Simulation summary

sapphire (aluminium oxide), Cl on the O site adjacent to Ge on the Al site, lowest-energy structure taken separately for each charge by DFT-r2SCAN (remark: not checked against measurements) → algebraically smallest eigenvalue of Pij, the elastic dipole tensor, in the 0 charge state (positive if the crystal expands) 25.9 eV, middle principal value of the elastic dipole tensor Pij at q = 0 (positive = expands the crystal) 36.8 eV, largest eigenvalue of the defect force-dipole tensor at charge 0 (positive when the defect expands the lattice) 43.8 eV
N diffusion along the coincidence-site-lattice interface between Cu(111) and O-terminated α-quartz SiO2(0001), 4:1 heterointerface supercell, azimuthal angle 0°, misfit strain of 2.8% and 2.8% accommodated in SiO2 by DFT-PBEsol (remark: the same calculation in r2SCAN missed its lab check; an idealized interface; some host atoms leave their sites in the lowest form) → activation enthalpy of diffusion in the [-101] direction, including any defect formation enthalpy 0.82 eV, activation enthalpy of diffusion in the [1-21] direction, including any defect formation enthalpy 0.82 eV, activation energy difference relative to bulk diffusion, along the easiest direction -0.26 eV, activation energy in the easiest direction minus the bulk value, plus the segregation energy -0.95 eV
N_O defect near the Al2O3-on-Al0.25Ga0.75N(0001) interface, interface 2, Al0.25Ga0.75N (000-1) (N face)/amorphous Al2O3, d = 4.5 Å into the Al2O3, site bonded to 3 Al atoms by DFT-r2SCAN (remark: one site in one model; shallow levels aren't counted) → preferred charge state in the p-type limit (Fermi level at the Al0.25Ga0.75N VBM) 1 e, stable charge state for the Fermi level at the Al0.25Ga0.75N conduction band minimum -1 e
the product complex of the gas-phase ligand exchange Mo(CH2CHCH2)4 + BH3 → MoH(CH2CHCH2)3 + BH2CH2CHCH2, singlet by PBE0-D3(BJ)//ωB97X-D3(BJ) (remark: not checked against measurements) → relative enthalpy at 298 K (vs. separated reactants) -134.9 kJ/mol
wurtzite CaO with 8 Zn for Ca in 16 formula units, one quasi-random cell, stress-free, space group P1 by r2SCAN+rVV10 (remark: not checked against measurements; the wurtzite cell's phonons weren't tested) → lattice constant along the shortest axis 3.524 Å, intermediate lattice parameter 3.549 Å, largest of the lattice constants a, b and c 5.183 Å, formula unit volume Vfu 28.04 Å^3, largest deviation of an atom from its ideal position 1.26 Å
amorphous Ga-Zn oxide (Ga:Zn = 5:1), Ga atom (neighbours O at 1.77, 1.85, 1.89 and 1.94 Å; nearest metal Ga at 2.79 Å; 2.57 Å from the defect) at an O vacancy (charge +2; the missing O was bonded to 3 Ga; nearest metals Ga at 1.6 Å, Ga at 2.2 Å, Ga at 2.6 Å, Ga at 3.3 Å and Ga at 3.4 Å) by HSE06 on r2SCAN geometries (remark: such values missed their lab check; a learned potential made the glass; includes a lasting rearrangement of the glass; the sign means little, as η is near 1) → ⁷¹Ga quadrupolar coupling constant C_Q 25.9 MHz, asymmetry parameter η of the electric field gradient tensor 0.95
rearranged NH2/NH-functionalized a-Si3N4 surface, one impact of a neutral 25 eV H atom, normal incidence, aimed 0.1 Å from the highest Si atom, on a line passing 0.60 Å from H 0.7 Å above the top and 0.66 Å from N at the top, slab at 0 K, depth measured below the host's highest atom, negative above it by r2SCAN molecular dynamics (remark: one trajectory, not a mean; a learned potential made the glass) → potential energy change at 5.9 fs 5.18 eV, potential energy change at 7 fs 8.69 eV, potential energy change at 11.2 fs 2.77 eV, potential energy change at 15.5 fs 16.95 eV, potential energy change at 15.7 fs 18.69 eV, potential energy change at 18.1 fs 1.81 eV
platinum (Fm-3m, no. 225), interstitial He atom, ground-state configuration, He adjacent to 2 Pt by DFT-r2SCAN (remark: run without spin, though r2SCAN would give the crystal moments; rough, from a coarse k-mesh) → trace of the relaxation volume tensor 10.4 Å^3
monoclinic ZrO2 (P21/c), Ca on Zr's site next to F on O's site, charge 0, spin 1/2, on the O site with 3 Zr at a mean 2.09 Å, about C1 symmetry, nucleus: O with 2 Zr at 2.06 to 2.14 Å, 1 O at 2.13 Å and 1 Ca at 2.36 Å, with the most spin by DFT-HSE06 (remark: this charge is never the stable one) → ¹⁷O A-tensor eigenvalue of smallest magnitude 48.7 MHz, oxygen-17 hyperfine interaction tensor eigenvalue with the middle absolute value 50.5 MHz, ¹⁷O HFC principal value Aii (greatest in magnitude) -241 MHz, A_iso^core(¹⁷O) 83.5 MHz
Ir(111) (clean surface), N atom (bonded to 2 C and Hf, and to Ir of the surface; one of 2 alike) of intact adsorbed HfCp(NMe2)3, adsorbed at an areal density of 0.98/nm² by PBEsol ΔSCF on r2SCAN+rVV10 geometries (remark: not checked against measurements; partly dissociated, with a bond stretched by over 18%) → core-level N 1s binding-energy shift (relative to N bonded to 2 C and Hf in gaseous HfCp(NMe2)3, a mean over 3 such atoms, after adding the adsorbate-free surface's work function) 0.98 eV
amorphous In-Ga-Zn-O (In:Ga:Zn = 1:2:1), Zn atom (bonded to 5 O at 1.93 to 2.15 Å), quenched, defect-free, sample ID 6 by r2SCAN with semicore states (remark: such values missed their lab check; a learned potential made the glass) → ⁶⁷Zn quadrupole coupling C_Q (eQV_zz/h) 24.8 MHz
amorphous HfO2 with 6.7 OH groups/nm², surface O atom (bonded to 2 H and Hf; donating an H bond to Cl, donating an H bond to O; 0.1 Å below the adsorbate-free surface's top heavy atom) beside intact adsorbed SiCl2, adsorbed at an areal density of 0.84/nm² by r2SCAN ΔSCF on r2SCAN+rVV10 geometries (remark: its lab check passed, but had no case like this; one small patch, and a learned potential made the glass; a bond of the surface opens) → EB(O 1s) (adsorbate-free surface E_vac = 0, calibrated to one experimental line) 537.83 eV, O 1s relative binding energy (substrate line set to zero) 3.48 eV, initial-state contribution to the O 1s core-level shift relative to the substrate peak 1.76 eV, relaxation contribution to the O 1s chemical shift with respect to the substrate peak 1.72 eV
4H-silicon carbide (P63mc, no. 186), As on the Si site adjacent to Cl on the C site, 4H polytype, charge -1, spin 1/2, on the hexagonal site of C and the hexagonal site of Si, about C1 symmetry, nucleus: Si with 4 C at 1.88 to 1.89 Å, 2.67 Å from the atom with the most spin by DFT-HSE06 (remark: the isotropic part lacks core polarization) → ²⁹Si isotropic hyperfine coupling constant -27.3 MHz, ²⁹Si anisotropic hyperfine parameter b (with A∥ = a + 2b) -1.37 MHz
Mo(110) (clean surface), C atom (bonded to 3 H and N; one of 6 alike) of intact adsorbed Al(NMe2)3, adsorbed at an areal density of 0.89/nm² by r2SCAN ΔSCF on r2SCAN+rVV10 geometries (remark: its lab check passed, but had no case like this) → C 1s binding energy (referenced to the Fermi level, calibrated to one measured line) 285.69 eV
O3 on Ru(0001) precovered with C8H12 (1,5-cyclooctadiene) at 1.3 per nm², 1.59 nm² cell, cod: 1,5-cyclooctadiene by optB88-vdW//rev-vdW-DF2 (remark: the same calculation in rev-vdW-DF2 missed its lab check on clean surfaces; includes a transfer of charge that depends on the cell, and is probably overstated; an adsorbed state may be short-lived; only a state on top of the layer, and a chemisorbed one may have been missed; it may split as it lands) → adsorption energy (negative values indicate binding) -1.07 eV
alpha-quartz SiO2 (P3221), S on O's site next to Zr on Si's site, net spin 1 μB at charge +1 and 0 μB at charge 0 by HISS (remark: it has rearranged away from the named sites; one vibration describes it poorly; such values missed their lab check) → SHR in charge state +1, from the geometry of charge state 0 65, effective phonon energy at charge +1, +1/0 configuration coordinate 21 meV, SHR in charge state 0, from the geometry of charge state +1 70, effective phonon energy at charge 0, +1/0 configuration coordinate 18 meV, FWHM at 0 K of the luminescence from electron capture by a centre of charge +1 0.52 eV, luminescence band width at 0 K for capture of a hole by the defect with charge 0 0.52 eV
bare Ta(110), surface Ta atom (bonded to H and 10 Ta, and to C and Si of the adsorbate; 0.2 Å above the adsorbate-free surface's top heavy atom; one of 2 alike) beside reacted SiMe3Cl (split into C3H9Si (on Ta) and Cl (on Ta)), coverage 0.81 per nm² by PBEsol ΔSCF on r2SCAN+rVV10 geometries (remark: its lab check passed, but had no case like this; other products may be lower) → Ta 4f7/2 binding energy (referenced to the Fermi level, calibrated to one measured line) 22.07 eV, Ta 4f7/2 relative binding energy (substrate line set to zero) 0.50 eV
near-interface In_As in the HfO2/In-terminated InAs(001) system, 8.2 Å into the InAs from interface 1, the upper cation-terminated (001) face of InAs against HfO2, at a site bonded to 4 In, Fermi level at the VBM of InAs, against tetragonal In and grey As by HISS (remark: one site in one model; a hybrid's energy for a metal is a doubtful reference; not checked against measurements) → ΔHf (q = +1) 2.42 eV, ΔHf (q = 0) 2.74 eV, ΔHf (q = -1) 3.40 eV, ΔHf (q = -2) 4.42 eV
a-InGaO (In:Ga = 1:2), In atom (neighbours O at 2.12, 2.13, 2.17, 2.19 and 2.22 Å; H at 2.05 Å; nearest metal In at 2.97 Å; 2.05 Å from the defect) at an O vacancy holding one H (charge 0; as H on metal; the missing O was bonded to 2 In and 2 Ga; nearest metals Ga at 1.8 Å, In at 2.0 Å, In at 2.3 Å, Ga at 2.5 Å and Ga at 3.7 Å) by HSE06 on r2SCAN geometries (remark: not checked against measurements; a learned potential made the glass; it may ionize in a larger cell; this method's Ga and In couplings were 30 to 70% too small in two measured radicals; the isotropic part lacks core polarization; this form is never the stable one in HSE06) → A_iso(¹¹⁵In) 137 MHz, ¹¹⁵In hyperfine coupling tensor principal component (smallest in magnitude) 130 MHz, principal ¹¹⁵In hyperfine coupling constant of intermediate magnitude 131 MHz, A_max(¹¹⁵In) (hyperfine principal value of largest magnitude) 151 MHz
amorphous In-Ga-Zn oxide (In:Ga:Zn = 3:2:1), O atom (bonded to 2 In, 1 Ga and 1 Zn; 2.90 Å from the defect) at interstitial H (charge +1; as a hydroxyl; nearest metals In at 2.5 Å, Zn at 2.5 Å, Zn at 2.8 Å, In at 2.9 Å and In at 3.0 Å) by LAK on r2SCAN geometries (remark: such values missed their lab check; a learned potential made the glass) → ¹⁷O quadrupolar coupling constant C_Q -2.04 MHz
the gas-phase ligand exchange TaH(CH3)2Cl2 + AlH3 → TaH2(CH3)Cl2 + AlH2(CH3) by transition-state theory with Eckart tunneling on PBE0-D3(BJ)//ωB97X-D3(BJ) (remark: not checked against measurements; overstated, as the saddle lies below the reactants) → log₁₀[k∞(100 °C)/(cm³ molec⁻¹ s⁻¹)] -9.6, log₁₀[k∞(200 °C)/(cm³ molec⁻¹ s⁻¹)] -10.2, log₁₀[k∞(300 °C)/(cm³ molec⁻¹ s⁻¹)] -10.8, log₁₀[k∞(400 °C)/(cm³ molec⁻¹ s⁻¹)] -11.2
gaseous MoBrCl3 by ωB97M-V//ωB97X-D3(BJ) → ground-state spin multiplicity (2S+1) 3
wurtzite AlN (P63mc), Ga on Al's site next to interstitial N, charge +2, spin 1/2, about C1 symmetry, nucleus: Al with 5 N at 1.85 to 2.27 Å, 1.94 Å from the atom with the most spin by DD-PBE0 on HSE06 geometries → ²⁷Al quadrupolar coupling constant 17.8 MHz, spin-up minus spin-down electron count in the atom's Voronoi cell 0.012 electrons
reaction Co(tmeda)Cl* + AlH3Cl* → CoH(tmeda)Cl* + AlH2Cl* on Al/Co-terminated CoAl(110), tmeda: tetramethylethylenediamine by harmonic transition-state theory on optB88-vdW//rev-vdW-DF2 (remark: the same calculation in rev-vdW-DF2 missed its lab check on barriers; the program warned about an electronic state; only an estimate, as no saddle converged) → log10 of the reverse rate coefficient in s⁻¹ per surface site at 300 °C, for unit coverages of the reacting species 5.6